PBEsol+DMFT gives MoNbCr₂N₄ (P3m1, No. 156) a largest lasting moment of a d shell in the paramagnet of 0.743 μB and a largest instantaneous moment of a d shell of 2.049 μB.